With r2SCAN, we obtain for NiAlON (#129) a magnetic moment per atom of 0.0 Bohr magnetons per atom.